First-principles data

## Ga7AlAs8 (F-43m), C on Ga's site, an ordered alloy, on the 4a site with 4 As neighbours at a mean 2.46 Å
DD-RSH-CAM results
remark: this method missed its lab check on levels
ZPL for capture of a valence-band hole (initial charge state 0): 1.14 eV
relaxation energy for hole capture in charge state 0: 0.12 eV
average vibrational quantum for hole capture by a center of charge 0: 29 meV
HR factor S, lower limit (h⁺ capture, charge state 0): 4.3
classical nonradiative hole-trapping barrier (defect charge 0 before capture): 2.10 eV
E$_{em}$ (radiative h⁺ capture, initial charge 0): 1.02 eV

## InAlP$_2$ (#115), C interstitial
DD-RSH-CAM results
remark: a lower state may be missing; this method missed its lab check on levels
ZPL for capture of a valence-band hole (initial charge state 0): 1.21 eV
relaxation energy for hole capture in charge state 0: 1.01 eV

## luzonite Ga$_3$AlAs$_4$, Pd at the Ga position, chemically ordered alloy
HSE06 results
ZPL of the conduction-band-to-defect transition (initial charge state 0): 1.03 eV

## rhombohedral lanthanum aluminum oxide (#167), N at the O position
HSE06 results
remark: not checked against measurements
ZPL of the conduction-band-to-defect transition (initial charge state 0): 3.53 eV
reorganization energy for electron capture by the q = 0 defect: 1.05 eV
avg. phonon energy (e⁻ capture at q = 0): 63 meV
lower-bound Huang-Rhys factor for capture of an electron by the defect with charge 0: 16.7
classical electron capture barrier ΔE$_b$ (initial charge 0): 1.47 eV
photoluminescence peak energy for radiative recombination of a conduction-band electron with the defect in charge state 0: 2.48 eV

## B-niobia, Bi at the Nb position
r2SCAN with HSE06 band edges results
ZPL for capture of a valence-band hole (initial charge state -2): 2.17 eV
relaxation energy for hole capture in charge state -2: 0.66 eV
average vibrational quantum for hole capture by a center of charge -2: 77 meV
HR factor S, lower limit (h⁺ capture, charge state -2): 8.6
classical nonradiative hole-trapping barrier (defect charge -2 before capture): 0.87 eV
photoluminescence linewidth at 300 K for recombination of a valence-band hole with the defect in charge state -2: 0.56 eV

## silicon carbodiimide nitride (Si$_2$CN$_4$) (#41), Mo at the Si position
r2SCAN with HSE06 band edges results
ZPL of the conduction-band-to-defect transition (initial charge state +1): 3.57 eV
reorganization energy for electron capture by the q = +1 defect: 0.70 eV
avg. phonon energy (e⁻ capture at q = +1): 114 meV
classical electron capture barrier ΔE$_b$ (initial charge +1): 2.95 eV
emission FWHM at 300 K for electron capture in charge state +1: 0.67 eV

## sphalerite-type cadmium(II) telluride, Cl interstitial
r2SCAN+rVV10 with HSE06 band edges results
remark: a lower state may be missing
ZPL of the conduction-band-to-defect transition (initial charge state 0): 1.26 eV
reorganization energy for electron capture by the q = 0 defect: 1.23 eV
avg. phonon energy (e⁻ capture at q = 0): 13 meV
lower-bound Huang-Rhys factor for capture of an electron by the defect with charge 0: 93.9
classical electron capture barrier ΔE$_b$ (initial charge 0): 0.00 eV

## rutile germanium oxide, Bi at the Ge position
r2SCAN with HSE06 band edges results
remark: this method missed its lab check on levels
ZPL for capture of a valence-band hole (initial charge state 0): 2.74 eV
relaxation energy for hole capture in charge state 0: 1.01 eV
average vibrational quantum for hole capture by a center of charge 0: 85 meV
HR factor S, lower limit (h⁺ capture, charge state 0): 11.8
classical nonradiative hole-trapping barrier (defect charge 0 before capture): 0.75 eV
photoluminescence linewidth at 300 K for recombination of a valence-band hole with the defect in charge state 0: 0.71 eV

## CuAu-ordered GaAlAs2 (P-4m2), P on Ga's site, an ordered alloy
HSE06 results
ZPL of the conduction-band-to-defect transition (initial charge state +2): 1.07 eV
reorganization energy for electron capture by the q = +2 defect: 0.20 eV
avg. phonon energy (e⁻ capture at q = +2): 29 meV
lower-bound Huang-Rhys factor for capture of an electron by the defect with charge +2: 7.0
classical electron capture barrier ΔE$_b$ (initial charge +2): 0.92 eV
photoluminescence peak energy for radiative recombination of a conduction-band electron with the defect in charge state +2: 0.86 eV

## lead zirconate titanate 50/50 (Pb$_2$ZrTiO$_6$) (#160), Rh at the Ti position
DD-RSH-CAM results
remark: the carriers may be the host's own; a charge may not be stable
ZPL for capture of a valence-band hole (initial charge state -2): 3.31 eV
relaxation energy for hole capture in charge state -2: 1.37 eV
average vibrational quantum for hole capture by a center of charge -2: 67 meV
classical nonradiative hole-trapping barrier (defect charge -2 before capture): 0.69 eV
E$_{em}$ (radiative h⁺ capture, initial charge -2): 1.95 eV
photoluminescence linewidth at 300 K for recombination of a valence-band hole with the defect in charge state -2: 0.77 eV

## Al$_7$BN$_8$ (#8), Ag at the B position, chemically ordered alloy
HSE06 results
ZPL of the conduction-band-to-defect transition (initial charge state -1): 3.12 eV
reorganization energy for electron capture by the q = -1 defect: 0.65 eV
avg. phonon energy (e⁻ capture at q = -1): 78 meV
lower-bound Huang-Rhys factor for capture of an electron by the defect with charge -1: 8.4
classical electron capture barrier ΔE$_b$ (initial charge -1): 2.34 eV
photoluminescence peak energy for radiative recombination of a conduction-band electron with the defect in charge state -1: 2.47 eV

## InAl$_3$P$_4$ (#215), Na at the In position, chemically ordered alloy
r2SCAN with HSE06 band edges results
ZPL of the conduction-band-to-defect transition (initial charge state -1): 1.26 eV
reorganization energy for electron capture by the q = -1 defect: 0.13 eV
emission FWHM at 300 K for electron capture in charge state -1: 0.20 eV

## wurtzite beryllia, Er at the Be position
DD-RSH-CAM results
remark: the carriers may be the host's own; this method missed its lab check on levels
ZPL for capture of a valence-band hole (initial charge state 0): 9.30 eV
relaxation energy for hole capture in charge state 0: 1.17 eV
average vibrational quantum for hole capture by a center of charge 0: 106 meV
HR factor S, lower limit (h⁺ capture, charge state 0): 11.0
classical nonradiative hole-trapping barrier (defect charge 0 before capture): 14.12 eV
E$_{em}$ (radiative h⁺ capture, initial charge 0): 8.13 eV

## yttrium aluminum garnet (Y$_3$Al$_5$O$_{12}$), Rh at the Al position, 16a site, CN = 6 (O), d$_{avg}$ = 1.92 Å
HSE06 results
ZPL of the conduction-band-to-defect transition (initial charge state +1): 4.46 eV
reorganization energy for electron capture by the q = +1 defect: 0.86 eV
avg. phonon energy (e⁻ capture at q = +1): 82 meV
lower-bound Huang-Rhys factor for capture of an electron by the defect with charge +1: 10.5
classical electron capture barrier ΔE$_b$ (initial charge +1): 3.77 eV
photoluminescence peak energy for radiative recombination of a conduction-band electron with the defect in charge state +1: 3.60 eV

## MgZnSe2 (P-4m2), Bi on Zn's site, an ordered alloy
DD-RSH-CAM results
ZPL for capture of a valence-band hole (initial charge state 0): 2.65 eV
relaxation energy for hole capture in charge state 0: 0.83 eV
average vibrational quantum for hole capture by a center of charge 0: 17 meV
HR factor S, lower limit (h⁺ capture, charge state 0): 47.6
classical nonradiative hole-trapping barrier (defect charge 0 before capture): 1.01 eV
E$_{em}$ (radiative h⁺ capture, initial charge 0): 1.83 eV

## α-gallia (#167), Be at the Ga position
DD-RSH-CAM results
remark: a charge may not be stable; this method missed its lab check on levels
ZPL of the conduction-band-to-defect transition (initial charge state 0): 3.72 eV
reorganization energy for electron capture by the q = 0 defect: 1.45 eV
avg. phonon energy (e⁻ capture at q = 0): 54 meV
lower-bound Huang-Rhys factor for capture of an electron by the defect with charge 0: 26.7
classical electron capture barrier ΔE$_b$ (initial charge 0): 0.88 eV
photoluminescence peak energy for radiative recombination of a conduction-band electron with the defect in charge state 0: 2.26 eV